Task: estimate the r²SCAN result for AgLiF4 in I-4.
Answer: formation energy from the elements -1.82 eV/atom

Task: estimate the an optimally tuned hybrid (PBE-based) result for chalcopyrite LiGaTe2 in I-42d.
Answer: tuned fraction of short-range exact exchange 35.2 % and second central moment of the Wannier function used in the tuning procedure 2.90 Å²

Task: estimate the r²SCAN result for chromous chloride in Cc.
Answer: calculated E_gap 1.02 eV

Task: estimate the r²SCAN result for CsFr2Te2 in R-3m.
Answer: density 5.05 g/cm^3 and ΔE vs. competing phases 22 meV per atom

Task: estimate the r²SCAN result for Ta2HfCaO8 in P2.
Answer: cell volume per atom 12.4 A^3/atom

Task: estimate the r²SCAN result for CrHfGe in P4/nmm (spin-paired calculation).
Answer: formation energy from the elements -0.35 eV/atom

Q: What does r²SCAN give for Pt2ThSi in Cmcm?
A: The density is 13.87 g/cm^3, the ΔE vs. competing phases is 40 meV per atom, the cohesive energy is 6.69 eV/atom and the DOS at the Fermi level is 0.77 per eV per atom.

Q: What does r²SCAN+rVV10 give for RaBaSiS4 in Pnma?
A: The density is 4.42 g/cm^3 and the cohesive energy is 4.83 eV/atom.